MgNi₁₁ in C2/m by DFT-r2SCAN → density ρ 8.52 g/cm³, E_compound − E_competing phases 41 meV atom⁻¹, atomization energy per atom 4.41 eV atom⁻¹, DOS(EF) 1.03 per eV per atom